DFT results

Formula, System, Method, Remark, Result
gas-phase dissociative ionization e⁻ + WCp2H → WCpH⁺ + Cp + 2 e⁻, -, B2GP-PLYP-D3(BJ)//ωB97X-D3(BJ), not checked against measurements, thermochemical threshold energy at 0 K 11.98 eV
isolated neutral Cs–Re diatomic system, lowest-energy electronic solution found, scalar-relativistic r2SCAN, -, energy of the next electron configuration found above the lowest (1.5 Å apart) 0.02 eV; energy of the next electron configuration found above the lowest (1.6 Å apart) 0.01 eV; energy of the next electron configuration found above the lowest (1.8 Å apart) 0.40 eV; energy of the next electron configuration found above the lowest (2 Å apart) 0.58 eV; energy of the next electron configuration found above the lowest (2.2 Å apart) 0.05 eV; energy of the next electron configuration found above the lowest (2.4 Å apart) 0.36 eV